First-principles data

Crystal & Space group & Method & Result \\
\hline
Be3(PO4)2·2H2O & C2/c & r2SCAN meta-GGA & m$_e$* (DOS) 0.55 m_e; effective density of states in the conduction band at 300 K 1e+19 per cm³; spacing of the two lowest CBs 1.47 eV; hole effective mass m$_h$* 9.4 m_e; valence band DOS mass 12 m_e; effective density of states for holes at T = 300 K 9.9e+20 per cm³ \\
Ta$_{12}$P$_7$ & P$\bar{6}$ & r2SCAN meta-GGA & hyperbolic window width 0.00 eV; average interband contribution to Im(ε) in the 800–2500 nm range 54 \\